Simulation summary

Calculations on AgFeZn4 (P4/mmm) with r2SCAN + spin-orbit coupling yield a μ₀M_spin of 0.37 T.

Calculations on As2Ca2Mg2O (I4/mmm) with DFT-r2SCAN yield an energy spacing of the two uppermost valence bands of 0.00 eV.

With r2SCAN+rVV10 shifted to the HSE06 gap, we obtain for C2H4N2O4 (P-1) a direct absorption edge (α = 1 μm⁻¹) of 5.71 eV, a computed onset–gap separation (E_onset − E_gap) of 0.07 eV, a direct absorption edge (α = 10 μm⁻¹) of 6.08 eV, a direct absorption coefficient at 589 nm of 0.00 per μm and an ideal PCE at 0.5 μm absorber thickness (direct transitions only) of 0.0 %.

With DFT-r2SCAN, we obtain for Mg23Sr6 (Fm-3m) a mean Bader atomic volume of strontium of 25.6 Å3 and a mean Bader atomic volume of magnesium of 28.5 Å3.